With HSE06 on r2SCAN geometries, we obtain for an O atom (bonded to 1 In and 3 Zn; 2.54 Å from the defect) at an O vacancy (charge +2; the missing O was bonded to 1 In and 3 Zn; nearest metals Zn at 2.1 Å, In at 2.2 Å, Zn at 2.7 Å, Zn at 2.8 Å and Ga at 3.3 Å) in low-density amorphous InGaZnO₄ (5.53 g/cm³) (remark: such values missed their lab check; a learned potential made the glass) a C_Q(¹⁷O) of -3.62 MHz.